Calculated properties

PBE+U gives BeNi<sub>2</sub>O<sub>4</sub> in Fd-3m, #227 a net magnetic moment of 0.29 μB per atom. PW91 predicts that ZrTi<sub>2</sub>MoN<sub>4</sub> in R3m, #160 ([0001], [1-100] shear strain component = +2.25%) has a density of states within about 0.2 eV of the Fermi level of 0.464 states/eV per atom. PET-OMat-S (machine-learned potential) gives TaSi<sub>3</sub>C<sub>4</sub> in P3m1, #156 a bulk modulus of 198 GPa. GW (G₀W₀@PBEsol) gives CsLiSO in P3m1, #156 a theoretical smallest direct gap of 2.507 eV. DFT-PBEsol gives YSc<sub>2</sub>In<sub>3</sub>N<sub>6</sub> in C2/m, #12 a volume of 12.5 Å³ per atom. DFT-r2SCAN predicts that a 2D sheet of TiSSe (lattice fixed to that of ZrSSe) (remark: doubtful) has an electron affinity of 5.39 eV. DFT-r2SCAN predicts that rock salt tin telluride in Fm-3m, #225 (uniaxial [110] strain of +0.8%) has a density of 6.292 g/cm³, a mean distance to the nearest neighbour of 3.187 Å, a shortest distance from Sn to its first shell of neighbours of 3.187 Å, a longest distance from Sn to its first shell of neighbours of 3.194 Å and a mean transverse strain of -0.229 %. As measured, unstrained SnTe (rock salt, Fm-3m) has a density of 6.44 g/cm³ (300 K). PBE+U predicts that SbFeO<sub>3</sub> in R3c, #161 has a net magnetic moment of 0.00 μB per atom.